CoMgSc2 (P4/mmm), (110) surface, 6.6 Å thick layer by WC (remark: doubtful: it includes the strain energy of another functional's geometry) -> γ_surf 1.37 J/m2
S6TiZr2 (P-3m1), N(S) defect (site 2 of 3), on 1 of 24 sublattice sites by rVV10 (remark: doubtful) -> net spin magnetization integrated over the cell 0.316 Bohr magnetons, max. atomic spin moment m_s 0.044 Bohr magnetons